First-principles data

With optPBE-vdW, we obtain for Cr2AlGaS6 (Cm) (remark: doubtful) a hole mass (harmonic mean over directions) of 2.996 m_e.